With r²SCAN, we obtain for La2MgGeO6 (R-3) a largest principal value of the r2SCAN BTE lattice thermal conductivity tensor at room temperature of 3.69 W/mK.
Calculations on SrB2C8 (Ima2) (temperature: 300) with r²SCAN yield a largest principal value of the r2SCAN BTE lattice thermal conductivity tensor at room temperature of 77.87 W/mK, a mean κ_lat at room temperature with no phonon–isotope scattering (r2SCAN phonon BTE) of 56.66 W/mK, a Γ_4ph/Γ_total of heat-carrying phonons at room temperature (r2SCAN, BTE) of 4.5 %, a phonon mean free path at 50% cumulative lattice thermal conductivity at room temperature (BTE, r2SCAN) of 37.2 nm, a lattice thermal conductivity κ_a at room temperature from r2SCAN BTE calculations of 5.41 W/mK and a κ_ph(300 K) parallel to b from the Peierls–Boltzmann equation at the r²SCAN level of 58.58 W/mK.
With r²SCAN+rVV10, we obtain for MgAl2SiP4 (I-42m) (temperature: 300) a largest principal value of the r2SCAN BTE lattice thermal conductivity tensor at room temperature of 43.71 W/mK, a mean κ_lat at room temperature with no phonon–isotope scattering (r2SCAN phonon BTE) of 44.38 W/mK, a Γ_4ph/Γ_total of heat-carrying phonons at room temperature (r2SCAN, BTE) of 7.0 %, a phonon mean free path at 50% cumulative lattice thermal conductivity at room temperature (BTE, r2SCAN) of 233.7 nm, a lattice thermal conductivity κ_a at room temperature from r2SCAN BTE calculations of 43.71 W/mK and a κ_ph(300 K) parallel to b from the Peierls–Boltzmann equation at the r²SCAN level of 43.71 W/mK.
With r²SCAN+rVV10, we obtain for ZnInNS (R3m) (temperature: 300, grain: 20) a largest principal value of the r2SCAN BTE lattice thermal conductivity tensor at room temperature of 34.20 W/mK, a mean κ_lat at room temperature with no phonon–isotope scattering (r2SCAN phonon BTE) of 30.30 W/mK, a Γ_4ph/Γ_total of heat-carrying phonons at room temperature (r2SCAN, BTE) of 13.9 %, a phonon mean free path at 50% cumulative lattice thermal conductivity at room temperature (BTE, r2SCAN) of 168.8 nm, a lattice thermal conductivity κ_a at room temperature from r2SCAN BTE calculations of 34.20 W/mK and a κ_ph(300 K) parallel to b from the Peierls–Boltzmann equation at the r²SCAN level of 34.20 W/mK.
With r²SCAN, we obtain for antiperovskite K3OI (temperature: 300) a largest principal value of the r2SCAN BTE lattice thermal conductivity tensor at room temperature of 0.86 W/mK, a mean κ_lat at room temperature with no phonon–isotope scattering (r2SCAN phonon BTE) of 0.87 W/mK, a Γ_4ph/Γ_total of heat-carrying phonons at room temperature (r2SCAN, BTE) of 25.0 %, a phonon mean free path at 50% cumulative lattice thermal conductivity at room temperature (BTE, r2SCAN) of 3.2 nm, a lattice thermal conductivity κ_a at room temperature from r2SCAN BTE calculations of 0.86 W/mK and a κ_ph(300 K) parallel to b from the Peierls–Boltzmann equation at the r²SCAN level of 0.86 W/mK.
With r²SCAN, we obtain for ScSbO4 (I-4m2) (temperature: 300) a largest principal value of the r2SCAN BTE lattice thermal conductivity tensor at room temperature of 27.00 W/mK, a mean κ_lat at room temperature with no phonon–isotope scattering (r2SCAN phonon BTE) of 23.09 W/mK, a Γ_4ph/Γ_total of heat-carrying phonons at room temperature (r2SCAN, BTE) of 4.3 %, a phonon mean free path at 50% cumulative lattice thermal conductivity at room temperature (BTE, r2SCAN) of 57.0 nm, a lattice thermal conductivity κ_a at room temperature from r2SCAN BTE calculations of 27.00 W/mK and a κ_ph(300 K) parallel to b from the Peierls–Boltzmann equation at the r²SCAN level of 27.00 W/mK.
Calculations on Si3As4 (I-42m) (temperature: 300) with r²SCAN+rVV10 yield a largest principal value of the r2SCAN BTE lattice thermal conductivity tensor at room temperature of 21.08 W/mK, a mean κ_lat at room temperature with no phonon–isotope scattering (r2SCAN phonon BTE) of 20.79 W/mK, a Γ_4ph/Γ_total of heat-carrying phonons at room temperature (r2SCAN, BTE) of 7.1 %, a phonon mean free path at 50% cumulative lattice thermal conductivity at room temperature (BTE, r2SCAN) of 85.6 nm, a lattice thermal conductivity κ_a at room temperature from r2SCAN BTE calculations of 21.08 W/mK and a κ_ph(300 K) parallel to b from the Peierls–Boltzmann equation at the r²SCAN level of 21.08 W/mK.
With r²SCAN, we obtain for ZnTcO3 (Pca2_1) (temperature: 300) (remark: without scattering by spins) a largest principal value of the r2SCAN BTE lattice thermal conductivity tensor at room temperature of 3.82 W/mK, a mean κ_lat at room temperature with no phonon–isotope scattering (r2SCAN phonon BTE) of 3.67 W/mK, a lattice thermal conductivity κ_a at room temperature from r2SCAN BTE calculations of 3.53 W/mK, a κ_ph(300 K) parallel to b from the Peierls–Boltzmann equation at the r²SCAN level of 3.54 W/mK and a κ_L,c(300 K) from DFT (r2SCAN) + phonon BTE of 3.82 W/mK.
With r²SCAN+rVV10, we obtain for sulvanite-type copper tantalum telluride (temperature: 300) a largest principal value of the r2SCAN BTE lattice thermal conductivity tensor at room temperature of 5.06 W/mK, a mean κ_lat at room temperature with no phonon–isotope scattering (r2SCAN phonon BTE) of 5.13 W/mK, a Γ_4ph/Γ_total of heat-carrying phonons at room temperature (r2SCAN, BTE) of 8.0 %, a phonon mean free path at 50% cumulative lattice thermal conductivity at room temperature (BTE, r2SCAN) of 85.4 nm, a lattice thermal conductivity κ_a at room temperature from r2SCAN BTE calculations of 5.06 W/mK and a κ_ph(300 K) parallel to b from the Peierls–Boltzmann equation at the r²SCAN level of 5.06 W/mK.
Calculations on HfB2O5 (P21/c) (temperature: 300) with r²SCAN yield a largest principal value of the r2SCAN BTE lattice thermal conductivity tensor at room temperature of 15.79 W/mK, a mean κ_lat at room temperature with no phonon–isotope scattering (r2SCAN phonon BTE) of 13.27 W/mK, a Γ_4ph/Γ_total of heat-carrying phonons at room temperature (r2SCAN, BTE) of 2.3 %, a phonon mean free path at 50% cumulative lattice thermal conductivity at room temperature (BTE, r2SCAN) of 133.4 nm, a lattice thermal conductivity κ_a at room temperature from r2SCAN BTE calculations of 14.00 W/mK and a κ_ph(300 K) parallel to b from the Peierls–Boltzmann equation at the r²SCAN level of 11.83 W/mK.
Calculations on AgCu2TaTe4 (P-42m) (temperature: 300) with r²SCAN+rVV10 yield a largest principal value of the r2SCAN BTE lattice thermal conductivity tensor at room temperature of 4.23 W/mK, a mean κ_lat at room temperature with no phonon–isotope scattering (r2SCAN phonon BTE) of 3.76 W/mK, a Γ_4ph/Γ_total of heat-carrying phonons at room temperature (r2SCAN, BTE) of 10.0 %, a phonon mean free path at 50% cumulative lattice thermal conductivity at room temperature (BTE, r2SCAN) of 94.4 nm, a lattice thermal conductivity κ_a at room temperature from r2SCAN BTE calculations of 4.23 W/mK and a κ_ph(300 K) parallel to b from the Peierls–Boltzmann equation at the r²SCAN level of 4.23 W/mK.
With r²SCAN+rVV10, we obtain for SnGe7Te8 (R3m) a largest principal value of the r2SCAN BTE lattice thermal conductivity tensor at room temperature of 2.62 W/mK.
With r²SCAN+rVV10, we obtain for Y3AlTe4Se2 (Cmc2_1) (temperature: 300) a largest principal value of the r2SCAN BTE lattice thermal conductivity tensor at room temperature of 2.68 W/mK, a mean κ_lat at room temperature with no phonon–isotope scattering (r2SCAN phonon BTE) of 2.32 W/mK, a Γ_4ph/Γ_total of heat-carrying phonons at room temperature (r2SCAN, BTE) of 3.9 %, a phonon mean free path at 50% cumulative lattice thermal conductivity at room temperature (BTE, r2SCAN) of 51.3 nm, a lattice thermal conductivity κ_a at room temperature from r2SCAN BTE calculations of 2.42 W/mK and a κ_ph(300 K) parallel to b from the Peierls–Boltzmann equation at the r²SCAN level of 1.80 W/mK.
With r²SCAN+rVV10, we obtain for Be3SiAs2Te2 (I-42d) a largest principal value of the r2SCAN BTE lattice thermal conductivity tensor at room temperature of 27.23 W/mK.
With r²SCAN+rVV10, we obtain for SrCaPbSe3 (I4mm) (temperature: 300) a largest principal value of the r2SCAN BTE lattice thermal conductivity tensor at room temperature of 3.96 W/mK, a mean κ_lat at room temperature with no phonon–isotope scattering (r2SCAN phonon BTE) of 3.32 W/mK, a Γ_4ph/Γ_total of heat-carrying phonons at room temperature (r2SCAN, BTE) of 14.2 %, a phonon mean free path at 50% cumulative lattice thermal conductivity at room temperature (BTE, r2SCAN) of 15.9 nm, a lattice thermal conductivity κ_a at room temperature from r2SCAN BTE calculations of 3.96 W/mK and a κ_ph(300 K) parallel to b from the Peierls–Boltzmann equation at the r²SCAN level of 3.96 W/mK.
With r²SCAN+rVV10, we obtain for VMoTe2Cl2 (P3m1) (temperature: 300, grain: 50) (remark: without scattering by spins) a largest principal value of the r2SCAN BTE lattice thermal conductivity tensor at room temperature of 22.92 W/mK, a mean κ_lat at room temperature with no phonon–isotope scattering (r2SCAN phonon BTE) of 16.30 W/mK, a lattice thermal conductivity κ_a at room temperature from r2SCAN BTE calculations of 22.92 W/mK, a κ_ph(300 K) parallel to b from the Peierls–Boltzmann equation at the r²SCAN level of 22.92 W/mK and a κ_L,c(300 K) from DFT (r2SCAN) + phonon BTE of 0.66 W/mK.